First-principles data

At the r2SCAN meta-GGA level, interstitial B atom at a coherent twin interface on the (112) plane of Ta (Im$\bar{3}$m, no. 229) (after a lateral shift from the ideal structure) (remark: not checked against measurements; may be too low, as whole planes slid; may not be converged with the cell's size) shows a ΔE$_{seg}$, most favourable site in the fault, negative values favouring segregation of -0.561 eV. At the RPBE on rescaled rev-vdW-DF2 geometries level, Ge in place of one Si atom 3.0 Å below the Co/Si-terminated CoSi(100) surface (remark: the same calculation in rev-vdW-DF2 missed its lab check on pure metals) shows an E$_{seg}$ (vs. equivalent site 4.4 Å deep, negative when this site is preferred) of -0.03 eV. At the PBEsol on r2SCAN geometries level, Fe on Al's site at the I2 stacking fault on (0001) in AlN (P63mc) (charge 0) (remark: not checked against measurements) shows a segregation energy at the site closest to the fault plane (negative = bound) of -0.130 eV. According to RPBE on r2SCAN geometries, Cd replacing Re at the I$_{2}$ fault, (0001) plane, in Re (P6$_{3}$/mmc, no. 194) (remark: not checked against measurements; the reference site may not be converged) has a segregation energy at the site closest to the fault plane (negative = bound) of -0.042 eV and a minimum segregation energy among sites near the fault, negative if attractive of -0.058 eV.